Computed values

Task: estimate the harmonic transition-state theory on r²SCAN+rVV10//rev-vdW-DF2 result for the dissociation of adsorbed (CH3)2NNH2 to adsorbed N(CH3)2 and NH2 on the Ru(0001) surface with CH2CHCH2 preadsorbed at a coverage of 2.9 nm⁻² (A = 1.02 nm²) (remark: the same calculation in rev-vdW-DF2 missed its lab check on clean surfaces' barriers; may be too fast, as any rise to the separated fragments isn't counted).
Answer: base-10 logarithm of the forward reaction rate constant in s⁻¹ at 200 °C 8.4, base-10 logarithm of the forward reaction rate constant in s⁻¹ at 300 °C 9.2 and base-10 logarithm of the forward reaction rate constant in s⁻¹ at 400 °C 9.8

Q: What does harmonic transition-state theory on r²SCAN+rVV10//rev-vdW-DF2 give for the SiH3N(CH3)2* → N(CH3)2* + SiH3* step on a mixed Ni/Si-terminated NiSi(111) slab carrying 2.6 co-adsorbed PF3 per nm² (A = 1.16 nm²) (remark: the same calculation in rev-vdW-DF2 missed its lab check on clean surfaces' barriers; the layer rearranges into a higher form than its reference, and a lower one may exist; an adsorbed state may be short-lived; the saddle has no imaginary mode on a rigid slab; may be too fast, as any rise to the separated fragments isn't counted)?
A: The base-10 logarithm of the forward reaction rate constant in s⁻¹ at 200 °C is 10.5, the base-10 logarithm of the forward reaction rate constant in s⁻¹ at 300 °C is 10.9 and the base-10 logarithm of the forward reaction rate constant in s⁻¹ at 400 °C is 11.2.

Q: What does harmonic transition-state theory on RPBE//rev-vdW-DF2 give for the reaction SiH4* → SiH3* + H* on Mo(110) precovered with 6.2 I per nm² (1.12 nm² cell) (remark: the layer rearranges into a higher form than its reference, and a lower one may exist; it may split as it lands; the saddle is mainly another motion than the bond's breaking; the reactant is unbound in this method, so this means little)?
A: The base-10 logarithm of the forward reaction rate constant in s⁻¹ at 200 °C is 11.6, the base-10 logarithm of the forward reaction rate constant in s⁻¹ at 300 °C is 12.1 and the base-10 logarithm of the forward reaction rate constant in s⁻¹ at 400 °C is 12.5.

Task: estimate the harmonic transition-state theory on optB88-vdW//rev-vdW-DF2 result for the reaction Ir(cod)(Cp)* + O* → Ir(cyclo[CCH2CH2CHCHCH2CH2CH])(Cp)* + OH* on Ir(111) precovered with 7.4 O per nm² (1.61 nm² cell, cod: 1,5-cyclooctadiene) (remark: the same calculation in rev-vdW-DF2 missed its lab check on clean surfaces' barriers; the barrier may be too high, as the path starts above the reactants' lowest state; may be too fast, as any rise to the separated fragments isn't counted).
Answer: log10 of the site-normalized forward rate constant in s⁻¹ at unit coverages, 200 °C -0.3, log10 of the site-normalized forward rate constant in s⁻¹ at unit coverages, 300 °C 2.2 and log10 of the site-normalized forward rate constant in s⁻¹ at unit coverages, 400 °C 4.0

Task: estimate the harmonic transition-state theory on rev-vdW-DF2 result for the Si2Cl6* → 2 SiCl3* reaction on silicon-terminated CoSi2(111) carrying a 5.4 nm⁻² CH2CHCH2 precoverage (A = 1.12 nm²) (remark: this method missed its lab check on clean surfaces' barriers; the surface itself rearranges; no saddle, and the path may rise further; may be too fast, as any rise to the separated fragments isn't counted).
Answer: base-10 logarithm of the forward reaction rate constant in s⁻¹ at 200 °C -10.6, base-10 logarithm of the forward reaction rate constant in s⁻¹ at 300 °C -6.2, base-10 logarithm of the forward reaction rate constant in s⁻¹ at 400 °C -3.1 and log₁₀ of the reaction probability per gas-surface collision at 300 °C, without blocking by the layer -18.5

Task: estimate the harmonic transition-state theory on rev-vdW-DF2 result for bond scission in adsorbed SiFN(CH3)2 yielding SiN(CH3)2* + F* on the Si/Ti-terminated (131) plane of the C54 polymorph of TiSi2 (Miller indices for a < b < c) (remark: this method missed its lab check on barriers).
Answer: base-10 logarithm of the forward reaction rate constant in s⁻¹ at 200 °C 11.6, base-10 logarithm of the forward reaction rate constant in s⁻¹ at 300 °C 11.8, base-10 logarithm of the forward reaction rate constant in s⁻¹ at 400 °C 11.9 and log10 of the reverse rate constant in s⁻¹ at 300 °C, per site at unit coverages 5.9

Q: What does harmonic transition-state theory on RPBE//rev-vdW-DF2 give for the reaction H2O2* → 2 OH* on Rh(111) precovered with 3.0 CH2CHCH2 per nm² (1.01 nm² cell) (remark: the reactant is unbound in this method, so this means little)?
A: The base-10 logarithm of the forward reaction rate constant in s⁻¹ at 200 °C is 12.7, the base-10 logarithm of the forward reaction rate constant in s⁻¹ at 300 °C is 12.8 and the base-10 logarithm of the forward reaction rate constant in s⁻¹ at 400 °C is 12.9.

Task: estimate the harmonic transition-state theory on r²SCAN+rVV10//rev-vdW-DF2 result for the reaction TaCp(CO)4* → TaCp(CO)3* + CO* on N-terminated ε-TaN(10-11) (remark: the same calculation in rev-vdW-DF2 missed its lab check on barriers).
Answer: base-10 logarithm of the forward reaction rate constant in s⁻¹ at 200 °C 7.4, base-10 logarithm of the forward reaction rate constant in s⁻¹ at 300 °C 8.6, base-10 logarithm of the forward reaction rate constant in s⁻¹ at 400 °C 9.4, log10 of the reverse rate constant in s⁻¹ at 300 °C, per site at unit coverages -11.7 and log10 of the fraction of gas-phase collisions with the surface that lead to reaction at 300 °C 0.0